Calculated properties

Within PBEsol, of the electrons alone, at long wavelengths, YB3O6 (C2) is found to have a refractive index of 1.667 and a birefringence of 0.129.

Within r2SCAN, of the electrons alone, at long wavelengths, strontium chloride fluoride (P-62m) is found to have a refractive index of 1.671 and a birefringence of 0.000. As measured, SrClF (tetragonal, P4/nmm) has a refractive index of 1.627 (at 589 nm, along c).